DFT results

compound & space group & theory & permittivity at 633 nm (ε1) & permittivity at 633 nm (ε2) \\
\hline
TiTaTe4 & P2/m & r2SCAN+rVV10 & 3.7 & 4.9 \\
intermetallic BaPdZnAl & #160 & DFT (r2SCAN) & -6.9 & 10 \\
intermetallic Ni$_{4}$AuIn & #216 & DFT (r2SCAN) & -10 & 17 \\
intermetallic NiPt$_{2}$Sn$_{4}$ & #12 & DFT (r2SCAN) & -6.2 & 21 \\
intermetallic ScZrGa$_{4}$ & #71 & DFT (r2SCAN) & 5.4 & 19 \\
Ta$_{4}$Ru$_{2}$N (tantalum ruthenium nitride) & #227 & DFT (r2SCAN) & 0.83 & 24 \\
intermetallic Zr$_{3}$Zn & #51 & DFT (r2SCAN) & -3.8 & 22 \\
intermetallic LaPdPt$_{2}$ & #123 & DFT (r2SCAN) & 15 & 22 \\
intermetallic Sr$_{5}$InAl$_{5}$ & #187 & DFT (r2SCAN) & -0.54 & 17 \\
face-centered cubic Tm & - & DFT (r2SCAN) & -1.4 & 15 \\
intermetallic PdPt$_{9}$Cu$_{2}$ & #123 & DFT (r2SCAN) & -21 & 22 \\
intermetallic SrAu$_{4}$Sn & #12 & DFT (r2SCAN) & -12 & 17 \\
ReN$_{2}$ (rhenium nitride) & #14 & DFT (r2SCAN) & 25 & 11 \\
Sc$_{2}$GeTe & #166 & DFT (r2SCAN) & 4.8 & 14 \\
intermetallic Au$_{6}$Zn$_{2}$Al & #12 & DFT (r2SCAN) & -15 & 17 \\
Ca$_{2}$YInO (calcium yttrium indium oxide) & #123 & DFT (r2SCAN) & 6.7 & 16 \\
Y$_{4}$Ga$_{12}$Ge (yttrium gallium germanide) & #229 & DFT (r2SCAN) & -18 & 31 \\
SrNi5Ge3 & Cmcm & DFT (r2SCAN) & -6.5 & 17 \\
intermetallic Ba$_{3}$Mg$_{3}$In$_{8}$ & #71 & DFT (r2SCAN) & -4.8 & 27 \\
Cu$_{3}$Se$_{2}$ (copper selenide) & #113 & DFT (r2SCAN) & 3.2 & 3.3 \\
intermetallic FeNi$_{6}$Ag & #123 & DFT (r2SCAN) & -16 & 24 \\
SrCa2LaPt & P4/mmm & DFT (r2SCAN) & -5.6 & 10 \\
intermetallic Sc$_{2}$Ag$_{2}$Al & #65 & DFT (r2SCAN) & -6.4 & 15 \\
intermetallic Sr$_{2}$Ag$_{2}$Al & #12 & DFT (r2SCAN) & -8.7 & 12 \\
Pt$_{4}$SnSb$_{3}$ (platinum tin antimonide) & #25 & DFT (r2SCAN) & -11 & 19 \\
intermetallic Mg$_{2}$AgIn$_{2}$ & #38 & DFT (r2SCAN) & -27 & 26 \\
Ti$_{4}$ZnC$_{2}$As & #187 & DFT (r2SCAN) & 3.4 & 15 \\
Hf$_{2}$ZrNi$_{2}$AuZn$_{3}$ & #38 & DFT (r2SCAN) & 12 & 31 \\
intermetallic CaNiSn$_{2}$ & #63 & DFT (r2SCAN) & 1.2 & 19 \\
CaCo$_{2}$CP & #63 & DFT (r2SCAN) & 6.0 & 20 \\
CoTeSe$_{2}$ & #11 & r2SCAN+rVV10 & 7.6 & 19 \\
Y$_{2}$CoRu$_{3}$Si$_{4}$ (yttrium cobalt ruthenium silicide) & #115 & DFT (r2SCAN) & 3.2 & 15 \\